DFT results

transition-state theory on r2SCAN+rVV10 predicts that the ligand transfer F* + TiCl4 → Cl* + TiFCl3, which hands Cl to a top Hf atom (originally bonded to 6 F) on HfF4(100) (1.52 nm² cell) (remark: this method missed its lab check on barriers; a higher saddle may lie on the way; a lower path may exist; the products lie above the transition state; the saddle may be that of another motion) has a log10 r (r in s⁻¹ per free site) from the gas phase at 1 Torr, 350 °C of 4.3, a log10 of the rate constant (s⁻¹) from the adsorbed state at 150 °C of 7.8, a log10 of the rate constant (s⁻¹) from the adsorbed state at 250 °C of 8.8 and a log10 of the rate constant (s⁻¹) from the adsorbed state at 350 °C of 9.4.